Calculated properties

## Zr5Al3N (space group No. 193), point defect P_{N}, 1 out of 4
r²SCAN results
ΔE_sub: 1.32 eV

## β-AgAlO2, point defect H_{O} (2-fold site), 1 out of 16
r²SCAN results
ΔE_sub: 5.10 eV

## Au2Cu13 (space group No. 2), point defect Pd_{Au}, 1 out of 4
LDA results
remark: doubtful: it includes the strain energy of another functional's geometry
ΔE_sub: -0.33 eV

## CrIr3 (space group No. 221), point defect Si_{Cr}, 1 out of 8
GGA-PBEsol results
ΔE_sub: -0.08 eV

## MgZn2WO6 (space group No. 146), point defect Al_{Zn} (3-fold site), 1 out of 8
r2SCAN+D3(BJ) results
ΔE_sub: -2.64 eV

## LiLa2FeO6 (space group No. 148), point defect In_{Li}, 1 out of 4
GGA-PBEsol results
remark: not the ground state
ΔE_sub: 1.07 eV

## MgLaAgIn (space group No. 216), point defect Cd_{In}, 1 out of 8
r2SCAN+SOC results
remark: doubtful: it includes the strain energy of another functional's geometry
ΔE_sub: 0.24 eV

## Fr3Ag3Sb2 (space group No. 166), point defect Hg_{Ag}, 1 out of 12
HSE06 results
remark: doubtful
ΔE_sub: 0.67 eV